Computed values

α-cristobalite SiO2(101) with 4.9 single silanols per nm², band of the antisymmetric Hf-Cl stretch of Cl bonded to Hf (one mode per cell) at the reacting site before the step O-HfCl3* + NH3 → O-HfCl2(NH2)* + HCl (earlier: HfCl4 binds at O-H and loses Cl as HCl), 1.6 nm² cell by DFT (PBEsol) → mean bond distance of the stretching bonds 2.369 Å